Computed values

crystal & symmetry & method & result \\
\hline
BiCu3O2(SeO3)2Cl francisite & - & r2SCAN+U+rVV10 & electrons per atom (filled shells, Se 4p) 2.1; band centre from the valence band top (filled shells, Se 4p) -5.52 eV; electrons per atom (filled shells, Cl 3p) 5.8; band centre from the valence band top (filled shells, Cl 3p) -0.68 eV; electrons per atom (filled shells, O 2p) 4.9; band centre from the valence band top (filled shells, O 2p) -3.57 eV \\
C10H9BrCuNS & #2 & r2SCAN+rVV10 & electrons per atom (filled shells, C 2p) 2.8; band centre from the valence band top (filled shells, C 2p) -5.68 eV; electrons per atom (filled shells, S 3p) 3.8; band centre from the valence band top (filled shells, S 3p) -4.66 eV; electrons per atom (filled shells, Br 4p) 5.6; band centre from the valence band top (filled shells, Br 4p) -2.90 eV \\
C18H10CrN2O6 & P-1 & r2SCAN+rVV10 & electrons per atom (filled shells, N 2p) 3.0; band centre from the valence band top (filled shells, N 2p) -6.68 eV; electrons per atom (filled shells, H 1s) 0.7; band centre from the valence band top (filled shells, H 1s) -6.04 eV; electrons per atom (filled shells, Cr 3d) 5.4; band centre from the valence band top (filled shells, Cr 3d) -1.72 eV \\
BiHgO2Br & P21/m & r2SCAN+rVV10 & electrons per atom (filled shells, O 2p) 5.0; band centre from the valence band top (filled shells, O 2p) -2.50 eV; electrons per atom (filled shells, Br 4p) 5.5; band centre from the valence band top (filled shells, Br 4p) -1.99 eV \\
PuPb3 & Pm-3m & r²SCAN & electrons per atom (filled shells, Pu 6d) 2.3; band centre from the Fermi level (filled shells, Pu 6d) -3.39 eV; electrons per atom (filled shells, Pu 5f) 5.6; band centre from the Fermi level (filled shells, Pu 5f) -0.86 eV; electrons per atom (filled shells, Pb 6s) 1.6; band centre from the Fermi level (filled shells, Pb 6s) -8.46 eV \\
NiRh3Zn2 & Cmmm & r²SCAN & electrons per atom (filled shells, Ni 3d) 8.6; band centre from the Fermi level (filled shells, Ni 3d) -2.36 eV; electrons per atom (filled shells, Rh 4d) 8.6; band centre from the Fermi level (filled shells, Rh 4d) -2.26 eV; electrons per atom (filled shells, Zn 3d) 10; band centre from the Fermi level (filled shells, Zn 3d) -6.84 eV \\
Tl2SrNpF8 & #47 & r2SCAN+U & electrons per atom (filled shells, Tl 6s) 1.9; band centre from the valence band top (filled shells, Tl 6s) -2.31 eV; electrons per atom (filled shells, Tl 6p) 0.4; band centre from the valence band top (filled shells, Tl 6p) -3.50 eV; electrons per atom (filled shells, Np 6d) 1.1; band centre from the valence band top (filled shells, Np 6d) -4.76 eV \\
YICl2 & #12 & r2SCAN+rVV10 & electrons per atom (filled shells, Y 4d) 1.6; electrons per atom (filled shells, I 5p) 5.3; band centre from the valence band top (filled shells, I 5p) -0.73 eV; electrons per atom (filled shells, Cl 3p) 5.4; band centre from the valence band top (filled shells, Cl 3p) -2.34 eV \\
LaBiO3 & C2/c & r²SCAN & electrons per atom (filled shells, La 5d) 1.1; band centre from the valence band top (filled shells, La 5d) -2.08 eV; electrons per atom (filled shells, La 4f) 0.2; band centre from the valence band top (filled shells, La 4f) -1.06 eV; electrons per atom (filled shells, Bi 6s) 1.6; band centre from the valence band top (filled shells, Bi 6s) -7.80 eV \\
C16H12ClNO3 & #2 & r2SCAN+rVV10 & electrons per atom (filled shells, C 2p) 2.7; band centre from the valence band top (filled shells, C 2p) -5.06 eV; electrons per atom (filled shells, H 1s) 0.6; band centre from the valence band top (filled shells, H 1s) -6.05 eV; electrons per atom (filled shells, O 2p) 4.6; band centre from the valence band top (filled shells, O 2p) -3.93 eV \\
K4SnTe2Se2 & #62 & r2SCAN+rVV10 & electrons per atom (filled shells, K 3p) 6.0; band centre from the valence band top (filled shells, K 3p) -13.39 eV; electrons per atom (filled shells, Sn 5s) 1.3; band centre from the valence band top (filled shells, Sn 5s) -7.39 eV; electrons per atom (filled shells, Sn 5p) 2.3; electrons per atom (filled shells, Te 5s) 1.8 \\
Cs9GaO4 & #140 & r2SCAN+rVV10 & electrons per atom (filled shells, Cs 5p) 5.9; band centre from the Fermi level (filled shells, Cs 5p) -10.56 eV; electrons per atom (filled shells, Ga 4s) 0.5; band centre from the Fermi level (filled shells, Ga 4s) -6.22 eV; electrons per atom (filled shells, Ga 4p) 0.8; band centre from the Fermi level (filled shells, Ga 4p) -4.18 eV \\
Tl4InCl5 & #79 & r2SCAN+rVV10 & electrons per atom (filled shells, Cl 3p) 5.4; band centre from the valence band top (filled shells, Cl 3p) -2.49 eV \\
Pd6Cu3In & #11 & r²SCAN & electrons per atom (filled shells, In 5p) 2.0; band centre from the Fermi level (filled shells, In 5p) -3.83 eV \\
K3AuGe4 & #59 & r²SCAN & electrons per atom (filled shells, Ge 4p) 2.9; band centre from the valence band top (filled shells, Ge 4p) -2.13 eV \\
BiRhIrO6 & P42nm & r²SCAN & electrons per atom (filled shells, Ir 5d) 6.5; band centre from the Fermi level (filled shells, Ir 5d) -4.04 eV; electrons per atom (filled shells, O 2p) 4.9; band centre from the Fermi level (filled shells, O 2p) -4.49 eV \\
Co5(P2O7)4 & P-1 & r2SCAN+U & electrons per atom (filled shells, Co 3d) 6.8; band centre from the valence band top (filled shells, Co 3d) -5.22 eV; electrons per atom (filled shells, P 3p) 1.1; band centre from the valence band top (filled shells, P 3p) -5.85 eV; electrons per atom (filled shells, O 2p) 5.0; band centre from the valence band top (filled shells, O 2p) -3.50 eV \\
Ba8Mg2In & C2/m & r²SCAN & electrons per atom (filled shells, Ba 5p) 6.0; band centre from the Fermi level (filled shells, Ba 5p) -14.70 eV; electrons per atom (filled shells, In 5s) 1.7; band centre from the Fermi level (filled shells, In 5s) -5.03 eV; electrons per atom (filled shells, In 5p) 3.6; band centre from the Fermi level (filled shells, In 5p) -0.89 eV \\
Ti5SbP2 & I4/mcm & r²SCAN & electrons per atom (filled shells, P 3p) 3.8; band centre from the Fermi level (filled shells, P 3p) -4.45 eV \\
Sc3Pd2Au3 & #189 & r²SCAN & electrons per atom (filled shells, Sc 3d) 1.8; band centre from the Fermi level (filled shells, Sc 3d) -2.58 eV; electrons per atom (filled shells, Pd 4d) 9.3; band centre from the Fermi level (filled shells, Pd 4d) -3.70 eV; electrons per atom (filled shells, Au 5d) 9.6; band centre from the Fermi level (filled shells, Au 5d) -4.82 eV \\
SrBiSe2F & #129 & r2SCAN+rVV10 & electrons per atom (filled shells, Bi 6s) 1.9; band centre from the valence band top (filled shells, Bi 6s) -10.35 eV; electrons per atom (filled shells, Bi 6p) 2.1; band centre from the valence band top (filled shells, Bi 6p) -3.12 eV; electrons per atom (filled shells, Se 4p) 4.8; band centre from the valence band top (filled shells, Se 4p) -1.70 eV \\
Rb2HgPoS & #11 & r2SCAN+rVV10 & electrons per atom (filled shells, Rb 4p) 6.0; band centre from the valence band top (filled shells, Rb 4p) -10.83 eV; electrons per atom (filled shells, Hg 5d) 9.9; band centre from the valence band top (filled shells, Hg 5d) -6.80 eV; electrons per atom (filled shells, Po 6p) 4.9; band centre from the valence band top (filled shells, Po 6p) -1.44 eV \\
KBe4P3 & #123 & r²SCAN & electrons per atom (filled shells, K 3p) 6.0; band centre from the valence band top (filled shells, K 3p) -14.37 eV; electrons per atom (filled shells, P 3p) 3.8; band centre from the valence band top (filled shells, P 3p) -3.06 eV \\
V6WMn2 & #12 & r²SCAN & electrons per atom (filled shells, V 3d) 4.0; band centre from the Fermi level (filled shells, V 3d) -1.62 eV; electrons per atom (filled shells, W 5d) 5.1; band centre from the Fermi level (filled shells, W 5d) -2.79 eV; electrons per atom (filled shells, Mn 3d) 6.0; band centre from the Fermi level (filled shells, Mn 3d) -1.92 eV \\
TiFeRuSn & F-43m & r²SCAN & electrons per atom (filled shells, Ti 3d) 2.8; band centre from the valence band top (filled shells, Ti 3d) -2.62 eV; electrons per atom (filled shells, Fe 3d) 7.0; band centre from the valence band top (filled shells, Fe 3d) -1.91 eV; electrons per atom (filled shells, Ru 4d) 7.6; band centre from the valence band top (filled shells, Ru 4d) -2.99 eV \\
B17H17S2 & #2 & r2SCAN+rVV10 & electrons per atom (filled shells, B 2p) 2.4; band centre from the valence band top (filled shells, B 2p) -3.88 eV; electrons per atom (filled shells, H 1s) 0.9; band centre from the valence band top (filled shells, H 1s) -3.41 eV; electrons per atom (filled shells, S 3p) 4.0; band centre from the valence band top (filled shells, S 3p) -3.35 eV \\
TaRhPt4 & C2/m & r²SCAN & electrons per atom (filled shells, Ta 5d) 3.7; band centre from the Fermi level (filled shells, Ta 5d) -3.76 eV; electrons per atom (filled shells, Rh 4d) 8.3; band centre from the Fermi level (filled shells, Rh 4d) -2.85 eV; electrons per atom (filled shells, Pt 5d) 8.9; band centre from the Fermi level (filled shells, Pt 5d) -3.83 eV \\
Y3MgPd12 & #123 & r²SCAN & electrons per atom (filled shells, Y 4d) 2.0; band centre from the Fermi level (filled shells, Y 4d) -2.79 eV; electrons per atom (filled shells, Pd 4d) 9.4; band centre from the Fermi level (filled shells, Pd 4d) -2.55 eV \\
Cr5FeIr6 & #71 & r²SCAN & electrons per atom (filled shells, Cr 3d) 5.0; band centre from the Fermi level (filled shells, Cr 3d) -2.06 eV; electrons per atom (filled shells, Fe 3d) 6.5; band centre from the Fermi level (filled shells, Fe 3d) -3.41 eV; electrons per atom (filled shells, Ir 5d) 7.9; band centre from the Fermi level (filled shells, Ir 5d) -3.27 eV \\
yttrium monoselenide & #194 & r²SCAN & electrons per atom (filled shells, Y 4d) 2.2; electrons per atom (filled shells, Se 4p) 4.6; band centre from the Fermi level (filled shells, Se 4p) -5.20 eV \\
BaCa2YAu4 & R-3m & r²SCAN & electrons per atom (filled shells, Ba 5p) 6.0; band centre from the Fermi level (filled shells, Ba 5p) -14.03 eV; electrons per atom (filled shells, Y 4d) 2.4; band centre from the Fermi level (filled shells, Y 4d) -2.54 eV; electrons per atom (filled shells, Au 5d) 9.8; band centre from the Fermi level (filled shells, Au 5d) -4.79 eV \\
FeAlSi & #107 & r²SCAN & electrons per atom (filled shells, Fe 3d) 7.1; band centre from the Fermi level (filled shells, Fe 3d) -2.60 eV; electrons per atom (filled shells, Al 3p) 2.2; band centre from the Fermi level (filled shells, Al 3p) -5.64 eV; electrons per atom (filled shells, Si 3p) 2.9; band centre from the Fermi level (filled shells, Si 3p) -5.30 eV \\